crystal  symmetry  system  method  remark  result
Bi₃SbSe₆  No. 160  -  GFN1-xTB (tight binding)  without LO-TO splitting  highest zone-center phonon frequency 240 cm-1
RbCuTiN₂  No. 115  uniaxial strain ∥ [100]: +1.5%  r2SCAN  -  mean electron effective mass 0.44 m_e